Calculated properties

compound & system & functional & remark & ionisation energy of occupied level 7, counted from the highest, degenerate levels grouped [eV] & ionisation energy of occupied level 8, counted from the highest, degenerate levels grouped [eV] & ionisation energy of occupied level 9, counted from the highest, degenerate levels grouped [eV] & ionisation energy of occupied level 10, counted from the highest, degenerate levels grouped [eV] & ionisation energy of occupied level 11, counted from the highest, degenerate levels grouped [eV] & ionisation energy of occupied level 12, counted from the highest, degenerate levels grouped [eV] \\
\hline
gaseous FeCpH & name: (cyclopentadienyl)hydridoiron & G0W0@ωB97X-D3(BJ)//ωB97X-D3(BJ) & not checked against measurements & 12.0 & 12.5 & 13.5 & 13.5 & 13.9 & 14.1 \\
gaseous Ti(NEt2) & name: (diethylamido)titanium & G0W0@ωB97X-D3(BJ)//ωB97X-D3(BJ) & not checked against measurements; a ground state's spin is unsure & 12.2 & 13.0 & 13.9 & 14.3 & 15.1 & 15.7 \\
gaseous ZrF2(NMe2) & name: (dimethylamido)difluorozirconium & G0W0@ωB97X-D3(BJ)//ωB97X-D3(BJ) & not checked against measurements & 14.4 & 14.7 & 15.2 & 15.7 & 16.0 & 16.3 \\
gaseous Ir(MeCp)2 & name: bis(methylcyclopentadienyl)iridium & G0W0@ωB97X-D3(BJ)//ωB97X-D3(BJ) & not checked against measurements & 8.1 & 8.1 & 8.2 & 8.8 & 9.7 & 10.2 \\